FeRhF6 (R-3) by r2SCAN+U shifted to the HSE06 gap → n_⊥c (λ = 589 nm) 1.83, c-axis refractive index at 589 nm 1.89
GdCdTiSbO7 (Imma) by r2SCAN shifted to the HSE06 gap → index of refraction for a-polarized light (589 nm) 2.15, n_b(589 nm) 2.12, c-axis refractive index at 589 nm 2.11
RbUNbO6 (rubidium uranium niobium oxide) (Imma) by r2SCAN shifted to the HSE06 gap → index of refraction for a-polarized light (589 nm) 2.15, n_b(589 nm) 2.11, c-axis refractive index at 589 nm 2.10
TlAgS2O8 (C2/m) by r2SCAN shifted to the HSE06 gap → n_b(589 nm) 1.85, refractive index for 589 nm light polarised at an angle of 43° to the a-axis 1.85, refractive index n for 589 nm light polarised at 42° to the c axis 2.01
Tl2Tm2PaSe6 (C2/m) by r2SCAN+rVV10 shifted to the HSE06 gap → refractive index n for 589 nm light polarised almost normal to the a–b plane 2.54, refractive index for 589 nm light polarised at an angle of 3° to the a-axis 2.62, n_b(589 nm) 2.65
BaSr3Co4O12 (barium strontium cobalt oxide) (P1) by r2SCAN+U shifted to the HSE06 gap → refractive index n for 589 nm light polarised at 30° to the c axis 2.36, 589 nm refractive index along an indicatrix axis inclined at 28° to b 2.37, refractive index for 589 nm light polarised at an angle of 9° to the a-axis 2.74
Bi2SbS4Br (C2/m) by r2SCAN+rVV10 shifted to the HSE06 gap → refractive index n for 589 nm light polarised almost normal to the a–b plane 3.88, n_b(589 nm) 4.14, refractive index for 589 nm light polarised at an angle of 4° to the a-axis 4.49
BaGaBO3F2 (P6_3/m) by r2SCAN shifted to the HSE06 gap → n_⊥c (λ = 589 nm) 1.68, c-axis refractive index at 589 nm 1.64
Ba2Ta2O7 (barium tantalum oxide) (C2/m) by r2SCAN shifted to the HSE06 gap → refractive index for 589 nm light polarised at an angle of 23° to the a-axis 1.74, refractive index n for 589 nm light polarised at 34° to the c axis 1.79, n_b(589 nm) 1.80
TlLaSiSe4 (P21) by r2SCAN+rVV10 shifted to the HSE06 gap → refractive index for 589 nm light polarised at an angle of 40° to the a-axis 2.73, n_b(589 nm) 2.77, refractive index n for 589 nm light polarised at 22° to the c axis 2.80
ReRb2O2F4 (C2/m) by r2SCAN shifted to the HSE06 gap → refractive index n for 589 nm light polarised at 34° to the c axis 1.57, n_b(589 nm) 1.60, refractive index for 589 nm light polarised at an angle of 35° to the a-axis 2.02
Rb2Ag2PdCl6 (C2/m) by r2SCAN+rVV10 shifted to the HSE06 gap → refractive index for 589 nm light polarised at an angle of 38° to the a-axis 1.79, n_b(589 nm) 1.99, refractive index n for 589 nm light polarised at 46° to the c axis 2.02
FeIn2Te4 (iron indium telluride) (I-4) by r2SCAN+rVV10 shifted to the HSE06 gap → n_⊥c (λ = 589 nm) 3.26, c-axis refractive index at 589 nm 3.08
C4H3BrN2O (P2_1/c) by r2SCAN+rVV10 shifted to the HSE06 gap → refractive index for 589 nm light polarised at an angle of 36° to the a-axis 1.58, refractive index n for 589 nm light polarised at 51° to the c axis 1.96, n_b(589 nm) 2.17
C6H26As2Mn3N8S6 (P-1) by r2SCAN+rVV10 shifted to the HSE06 gap → refractive index for 589 nm light polarised at an angle of 18° to the a-axis 1.94, 589 nm refractive index along an indicatrix axis inclined at 54° to b 2.04, 589 nm refractive index along an indicatrix axis inclined at 40° to b 2.09
CsKCdCl4 (cesium potassium cadmium chloride) (P2_1/m) by r2SCAN+rVV10 shifted to the HSE06 gap → n_b(589 nm) 1.64, index of refraction for a-polarized light (589 nm) 1.66, index of refraction at 589 nm for light polarized perpendicular to the ab-plane 1.66